formula & space group & case & functional & remark & result \\
\hline
tetragonal YSc2InN4 (100) & I4/mmm & 4.6 Å film & RPBE & doubtful: it includes the strain energy of another functional's geometry & surface energy σ 0.69 J m⁻² \\
rhombohedral Ge5SiN8 & R-3m & S on the N site (next to 4 Ge), 1 in 16 & PBE+D3 & doubtful: it includes the strain energy of another functional's geometry & energy of substitution 2.94 eV \\
cubic Fe9Co7 & Pm-3m & Al on the Co site (site 3 of 3), 1 in 14 & DFT-PBE & - & length of lattice vector a 5.714 Å; avg. dopant–NN distance (8 neighbors) 2.517 Å; ΔV/V (per-atom volumes) 0.360 % \\
orthorhombic Ga4AlP5 (100) & Imm2 & 7.8 Å film & PBE+D3 & - & surface energy σ 0.97 J m⁻² \\
cubic Li2MgPb & Fm-3m & neutral Pb monovacancy, 32-atom cell & DFT-r2SCAN & doubtful & electronic density of states near the Fermi level (within about 0.4 eV) 0.227 states/eV per atom \\
TaC & - & (110) film, about 8 Å thick & optB88-vdW & - & work function 4.49 eV \\
InGaAsSb & R3m & neutral Ga vacancy, 28-atom cell & DFT-PBE & - & electronic density of states near the Fermi level (within about 0.4 eV) 0.310 states/eV per atom \\
B11 TiAu & P4/nmm & Zr on the Ti site, 1 in 16 & DFT-PBE & - & energy of substitution -0.06 eV \\
tetragonal Mg4ZnO5 & I4/m & - & DFT-PBEsol & doubtful & hole effective mass (harmonic mean over directions) 2.381 mₑ \\
hexagonal YLu3Hf8Zr4 & P-6m2 & - & MACE-MPA-0 (machine-learned potential) & - & polycrystalline shear modulus in the Voigt-Reuss-Hill approximation 39.81 GPa; aggregate Young's modulus Y (VRH) 102.1 GPa; C11 137.7 GPa; C12 64.65 GPa; C13 42.42 GPa; C33 130.4 GPa \\
cubic Na3LiH4 & Pm-3m & - & GW (G₀W₀@PBEsol) & - & calculated E_g 5.57 eV \\
RhAl & - & (110) film, about 8 Å thick, with Zr for the outermost Al & DFT-PBE & - & work function 3.97 eV \\
tetragonal HgIn2 & I4/mmm & Cd on the In site, 10% Cd & DFT-PBEsol & - & electronic density of states near the Fermi level (within about 0.4 eV) 0.410 states/eV per atom \\
rock-salt TiC & Fm-3m & neutral Ti monovacancy, 32-atom cell & DFT-r2SCAN & - & mean outward relaxation of the nearest neighbours around the defect 0.066 Å; maximum host-atom displacement 0.066 Å \\
WMo3TeS4Se3 & Pm & - & DFT (LDA) & doubtful: it includes the strain energy of another functional's geometry & ΔE_mix vs. Pm WMo3S5Se3 and Pm WMo3Te5Se3 -0.377 meV/atom \\
B2 MgAu (110) & - & 11.5 Å film & DFT-PBEsol & - & work function 4.18 eV \\